Calculated properties

Calculations on electron ionization of gaseous Si(CF3)F2 with neutral loss of SiF2 to leave CF3⁺ and 2 free electrons with B2GP-PLYP-D3(BJ)//ωB97X-D3(BJ) (remark: not checked against measurements) yield a thermochemical threshold energy at 0 K of 10.47 eV.
With DD-PBE0 on HSE06 geometries, we obtain for an Os interstitial in Si (silicon) (charge -1, spin 1/2, about D2d symmetry, nucleus: Os with 10 Si at 2.46 to 2.71 Å, part of the defect and with the most spin) (remark: transition-metal guests' couplings missed their lab check; much of the isotropic part may be the PAW potential's error; the PAW potential made test molecules' isotropic parts too large; the orbital term is left out, and may be large; the isotropic part lacks core polarization) an isotropic ¹⁸⁹Os hyperfine coupling a of -95.8 MHz.
With r²SCAN+rVV10//rev-vdW-DF2, we obtain for Mo((CH3)3CN)2(CH3NCH2)(N(CH3)2) adsorbed on Mo(110) precovered with 4.6 CN per nm² (supercell area of 1.75 nm²) (remark: the same calculation in rev-vdW-DF2 missed its lab check on clean surfaces; the layer rearranges into a higher form than its reference, and a lower one may exist) a formation energy (against Mo(s), CH4(g), NH3(g) and H2(g)) of 9.43 eV and a change in adsorption energy from the clean surface (positive if weaker) of 2.86 eV.
Calculations on the reaction Ge2H6(g) + H* → GeH3* + GeH4(g) (exchange with a surface group; the molecule's Ge atom gives one of its own H atoms to the leaving group, and takes the surface's) at a surface Si atom on Si(001)-(2×1):H with a single C atom directly beneath the reaction site (2.36 nm² supercell) with rev-vdW-DF2//r²SCAN+rVV10 (remark: not checked against measurements) yield an activation barrier (from the adsorbed state) of 1.41 eV, a transition-state energy (relative to the separated reactants) of 1.08 eV, a reverse barrier (from the adsorbed products) of 1.35 eV and an overall barrier (largest rise from any state to a later one, desorption included) of 1.41 eV.
Calculations on a Cu interstitial in GaN (gallium nitride) with HSE06 hybrid DFT yield a distance from the Cu atom to its nearest neighbour, N (charge +1) of 1.99 Å.
With r²SCAN with semicore states, we obtain for an O atom (bonded to 1 In and 2 Ga at 1.85 to 2.08 Å) in amorphous indium gallium oxide with an atomic In:Ga ratio of 1:2 (defect-free, melt-quenched sample 2) (remark: such values missed their lab check; a learned potential made the glass) a quadrupole coupling C_Q of ¹⁷O of 5.24 MHz.
Calculations on the reaction Ni(acac)2* → Ni(CH3C(O)CHC(CH2)O)(acac)* + H* on Ni/Si-terminated NiSi(111) precovered with 2.6 Si per nm² (1.54 nm² cell, acac: acetylacetonate) with harmonic transition-state theory on optB88-vdW//rev-vdW-DF2 (remark: the same calculation in rev-vdW-DF2 missed its lab check on clean surfaces' barriers; may be too fast, as any rise to the separated fragments isn't counted) yield a log10 of the forward rate constant in s⁻¹ (200 °C) of -0.1, a log10 of the forward rate constant in s⁻¹ (300 °C) of 2.1, a log10 of the forward rate constant in s⁻¹ (400 °C) of 3.7 and a log10 of the reaction probability per collision from the gas (300 °C) of -1.6.
Calculations on an interstitial H2 molecule in amorphous Ga2O3 (Fermi level at the conduction band minimum, against H2 gas) with r2SCAN meta-GGA (remark: a learned potential made the glass; not checked against measurements) yield a standard deviation over sites beside voids of the formation energy (charge 0, where H2 stays whole) of 0.14 eV.
Calculations on the RhF5/Rh(111) adsorption system with optB88-vdW//rev-vdW-DF2 (remark: the same calculation in rev-vdW-DF2 missed its lab check on binding energies) yield a harmonic free energy of adsorption at 10 Pa (200 °C) of -3.41 eV, a harmonic free energy of adsorption at 10 Pa (300 °C) of -3.13 eV and a harmonic free energy of adsorption at 10 Pa (400 °C) of -2.84 eV.
Calculations on a Zn interstitial in beta-silicon nitride (defect charge +2, conc. 1E20 cm-3, w/o free-carrier scattering, directional avg.) with r²SCAN + T-matrix and Boltzmann transport (remark: this method missed its lab check on dopants that give free carriers; the defect's scattering is probably a little low; this method makes the pure crystal's conductivity far too high; rough, as an atom is too loosely held to be harmonic) yield an added thermal resistivity at 300 K of 2.8 m K/kW.
Calculations on Sr-substituted m-phase ZrO2 (P21/c) with a Sr cation fraction of 3.12% and a compensating O-vacancy fraction of 1.56% (unstressed, disorder represented by a single Zr31SrO63 quasirandom cell) with HSE06 hybrid DFT (remark: not checked against measurements) yield a shortest edge of the pseudocubic cell of 5.161 Å, a middle edge of the pseudocubic cell of 5.213 Å and a longest edge of the pseudocubic cell of 5.334 Å.
Calculations on the reaction O-H* + MoCl5 → O-MoCl4* + HCl at a full inhibitor layer of ethanol (bound by EtOH + OH* → C2H5O* + H2O; 3.4 per nm²) on amorphous SiO2 surface bearing 4.1 OH groups per nm² (surface cell area 1.45 nm²) with optB88-vdW//r²SCAN+rVV10 (remark: not checked against measurements; one patch of a glass that a learned potential made; other bonds change too; the slab has a lower form) yield a reaction energy (from the separated reactants to the adsorbed products) of 0.56 eV and a reaction energy (from the separated reactants to the separated products) of -0.04 eV.
Calculations on a freestanding 1.68-nm-diameter nanowire oriented along the [100] direction of Ir (iridium) (space group Fm-3m) (60 atoms/cell) with PBEsol on rescaled r²SCAN geometries (remark: not checked against measurements) yield an excess energy over the bulk crystal (0 K) of 0.747 eV/atom and an excess energy per nominal surface area (0 K) of 3.56 J/m².
With ωB97X-D3(BJ), we obtain for the product complex of the gas-phase ligand exchange HfCl4 + AlI3 → HfCl3I + AlClI2 (singlet) an entropy at 298 K and 1 bar relative to the separated reactants of -177.2 J/(mol K), a Hf-I distance (additional bond between the two reactants) of 3.01 Å, a Hf-I Mayer bond order (additional bond between the two reactants) of 0.50, a Cl-Al distance (additional bond between the two reactants) of 2.19 Å, a Cl-Al Mayer bond order (additional bond between the two reactants) of 0.88 and a total Hirshfeld charge on the first reactant's atoms of -0.08 e.
Calculations on the reaction Mo(PhEt)2 → C16H19Mo* + H* (by C-H scission; Mo(PhEt)2 = bis(ethylbenzene)molybdenum) on bare (111) face of platinum (surface cell area 1.07 nm²) with r²SCAN+rVV10 (remark: this method missed its lab check on barriers; a structure isn't fully relaxed; crowded by its periodic images; its electronic state is in doubt) yield a transition-state energy (relative to the separated reactants) of -2.64 eV.
Calculations on the gas-phase reaction SnEt2 → SnHEt + C2H4 with CCSD(T)//PBE0-D3(BJ) (remark: not checked against measurements; the saddle lies below the separated products) yield an activation enthalpy at 298 K (one step) of 83.9 kJ/mol.
Calculations on 4H-SiC (P63mc) with N on 2.08% of the Si sites (1.0×10²¹ cm⁻³) (periodic array of neutral dopants, site beside 4 C (hexagonal), at the undoped r2SCAN lattice, site symmetry 3m, no spin-orbit coupling) with LAK on r²SCAN geometries (remark: not checked against measurements; another form is close in energy, and other methods may prefer it) yield a band velocity relative to the undoped band's (corrected for the array's band folding, conduction band, at the level that one electron per dopant would reach) of 0.99, a spectral weight kept by the unfolded band (conduction band, at the level that one electron per dopant would reach) of 93 %, a share of the band on N (conduction band, at the level that one electron per dopant would reach) of 3.7 % and a share of the band on the replaced atom before doping (conduction band, at the level that one electron per dopant would reach) of 1.6 %.
With r2SCAN meta-GGA, we obtain for an O atom (bonded to 1 In and 2 Ga; 3.37 Å from the defect) at interstitial H (charge +1; as a hydroxyl; nearest metals Zn at 2.2 Å, Zn at 2.5 Å, In at 2.6 Å, In at 2.8 Å and In at 2.8 Å) in amorphous mixed oxide of indium, gallium and zinc in the atomic proportions 1:1:2 (remark: not checked against measurements; a learned potential made the glass; without the cell's charged background, about 0.2 eV higher per unit of positive charge; with the core hole its sign may differ) an initial-state O 1s binding-energy shift (relative to its element's mean in the defect-free film) of 0.05 eV and an initial-state O 1s binding-energy shift (relative to the same atom without the defect) of 0.10 eV.
With rev-vdW-DF2, we obtain for the SiH4/W(110) adsorption system a shortest bond from adsorbate Si to surface W of 2.52 Å, a shortest bond from adsorbate H to surface W of 1.82 Å and a longest Si-H bond length within the adsorbate of 1.76 Å.
With LAK on r²SCAN geometries, we obtain for an O atom (neighbours Zn at 2.06 Å (which has 4 O), In at 2.11 Å (5 O), In at 2.13 Å (5 O), In at 2.15 Å (6 O); 2.65 Å from the defect) at an O vacancy holding one H (charge +1; as H on metal; the missing O was bonded to 3 In and 1 Zn; nearest metals Zn at 2.0 Å, In at 2.2 Å, In at 2.2 Å, In at 2.7 Å and Zn at 3.3 Å) in amorphous indium zinc oxide with an atomic In:Zn ratio of 1:1 (remark: such values missed their lab check; a learned potential made the glass; the sign means little, as η is near 1) a quadrupole coupling C_Q of ¹⁷O of 2.47 MHz and a field-gradient asymmetry η of 0.99.
Calculations on a (111)-oriented surface of NaCl (sodium chloride) (space group Fm-3m) (16.2 Å thick slab, stepped cut, 7.92 × 7.92 Å surface cell, γ = 60°, Na atom 1.66 Å below the topmost atom on one of the two faces) with r2SCAN meta-GGA (remark: may depend on the slab's thickness) yield a Bader charge of 0.88 e and a shortest Na-Cl distance of 2.642 Å.
With harmonic transition-state theory on RPBE//rev-vdW-DF2, we obtain for Al(iPr-amd)(C2H5)* → Al(C2H5)* + iPr-amd* on Al/Ni-terminated NiAl(110) (iPr-amd: N,N'-diisopropylacetamidinate) a log10 of the forward rate constant in s⁻¹ (200 °C) of -0.9, a log10 of the forward rate constant in s⁻¹ (300 °C) of 1.5, a log10 of the forward rate constant in s⁻¹ (400 °C) of 3.1 and a log10 of the backward rate constant in s⁻¹ (300 °C, per site at unit coverages) of 3.8.
Calculations on Gd in place of Hf paired with a vacancy of O at the 180° domain wall on (010) in polar orthorhombic (Pca21) Hf0.5Zr0.5O2 (with the tetragonal pattern reversed and the polar layers in register, which is locally Pbca, cations ordered in planes that alternate along c, charge +1, defect at (0, 0, 0) and (0.25, -0.25, 0.25) of the non-polar parent's cell, 3-fold O site, one defect per 53 Å² of wall, wall moving with oxygen crossing the cation plane) with r²SCAN+rVV10 (remark: not checked against measurements) yield a barrier for the same area of wall without the defect of 0.743 eV.
Calculations on SiCl2F2(a) → SiClF2(a) + Cl(a) on CoSi(100)-Co/Si with RPBE//rev-vdW-DF2 (remark: DFT didn't follow the whole path) yield an energy of the transition state relative to the gas-phase reactant of 0.79 eV.
With ωB97M-V//PBE0-D3(BJ), we obtain for the gas-phase reaction BCl2(Me-amd) → BCl2 + Me-amd (Me-amd: N,N'-dimethylacetamidinato) (remark: not checked against measurements) a bond dissociation enthalpy at 298 K of 524.7 kJ/mol, a Gibbs energy of reaction at 298 K and 1 bar of 469 kJ/mol, a Gibbs energy of reaction at 500 K and 1 bar of 430 kJ/mol and a Gibbs energy of reaction at 700 K and 1 bar of 391 kJ/mol.
Calculations on Al(NMe2)3 adsorbed on bare Ru(0001) (molecular adsorption, coverage 0.99 nm⁻²) with r²SCAN+rVV10 yield a shortest bond from adsorbate Al to surface Ru of 2.57 Å, a shortest bond from adsorbate N to surface Ru of 2.28 Å, a largest change in Al-N bond length on adsorption of 0.120 Å and a largest change in C-N bond length on adsorption of 0.021 Å.
Calculations on PtSi (space group Pnma) with PBEsol on rescaled r²SCAN geometries (remark: not checked against measurements) yield a bulk ballistic conductance per area at 300 K (along [010]) of 0.434 ×10¹⁵ S/m².
With HSE06 on r²SCAN geometries, we obtain for an O atom (bonded to 2 In and 1 Ga; 3.09 Å from the defect) at an O vacancy holding two H (charge +2; as one H on metal and a hydroxyl; the missing O was bonded to 2 In, 1 Ga and 1 Zn; nearest metals In at 1.6 Å, Ga at 2.4 Å, In at 2.5 Å, Zn at 2.8 Å and In at 3.7 Å) in amorphous In-Ga-Zn oxide (In:Ga:Zn = 4:1:1) (remark: such values missed their lab check; a learned potential made the glass) a quadrupole coupling C_Q of ¹⁷O of 5.56 MHz.
Calculations on the gas-phase reaction BH2(NMe2) → BH + HNMe2 with transition-state theory on ωB97M-V//PBE0-D3(BJ) (remark: not checked against measurements; the saddle lies below the separated products; the program warned about an electronic state) yield a log10 of the high-pressure rate constant in s⁻¹ (200 °C) of -38.3, a log10 of the high-pressure rate constant in s⁻¹ (300 °C) of -28.5 and a log10 of the high-pressure rate constant in s⁻¹ (400 °C) of -21.6.
With LAK ΔSCF on r²SCAN geometries, we obtain for an O atom (bonded to 3 Hf at 2.07 to 2.23 Å and 1 La at 2.30 Å; bonded to the added La; 4.8 Å into the monoclinic HfO2(010) from the electrode's outer plane) at La on Hf's site (3.0 Å into the monoclinic HfO2(010) from the electrode's outer plane) in a stack of MIM structure with a monoclinic HfO2(010) dielectric, TiN(001) electrodes and 7.5 × 10¹⁴ cm⁻² of excess O (remark: atoms' shifts narrowly missed their lab check; one small model of the interface; includes a wider rearrangement of the stack; the shift's zero is unsure by a few tenths of an eV) a core-level O 1s binding-energy shift (relative to the mean line 3 to 5.5 Å from the metal in the monoclinic HfO2(010) without the defect) of -0.45 eV.
Calculations on a Ti atom occupying an Al lattice site in CuAl2 (copper dialuminide) (space group I4/mcm) (modelled in a 96-site supercell of the θ phase) with r2SCAN meta-GGA yield a shortest Ti-Cu distance of 2.67 Å, a displacement of Ti off the lattice site of 0.18 Å, a coordination number of Ti of 11, a relaxation volume of 0.8 Å³, a lowest principal value of the elastic dipole tensor of -2.2 eV and a middle principal value of the elastic dipole tensor of 1.4 eV.
Calculations on a free-standing (112) film of 8 cation layers cut from tetragonal (P42/nmc) Hf0.5Zr0.5O2 (indexed on a 3.6 × 3.6 × 5.2 Å cell, Hf and Zr in alternate planes, with 1 × (O replaced by 2 Cl) on each face per 37 Å² cell) with one-shot HSE06 on r²SCAN+rVV10 orbitals and geometries (remark: not checked against measurements; the film left that phase as it relaxed, and what it became depends on the search; rough, as the bare film leaves this phase) yield an energy change from the bare film (per O replaced by 2 Cl, taking up HCl and giving off H2O, negative if favorable) of -2.559 eV.